We ran r²SCAN on MgSb (No. 194) and found that its formation enthalpy is -0.22 eV per atom.